Compound, Symmetry, Theory, Intensity reflection coefficient at 450 nm [%], Intensity reflection coefficient at 550 nm [%], Intensity reflection coefficient at 633 nm [%], Intensity reflection coefficient at 650 nm [%]
Ba2ScP2, Ibam, r2SCAN+rVV10, 29, 23, 20, 19